Simulation summary

orthorhombic Ce(NH3)6(BH4)3 (P2_12_12, #18) / r²SCAN+rVV10 / N 2p orbital occupancy per atom 4.3 / barycentre of the filled part of the N 2p band referenced to the valence band edge E_v -6.96 eV / H 1s orbital occupancy per atom 0.7 / barycentre of the filled part of the H 1s band referenced to the valence band edge E_v -6.70 eV / Ce 5d orbital occupancy per atom 1.3 / barycentre of the filled part of the Ce 5d band referenced to the valence band edge E_v -4.86 eV
monoclinic AgHg2GaF8 (C2/m, #12) / DFT (r2SCAN) / m_e* 0.52 m₀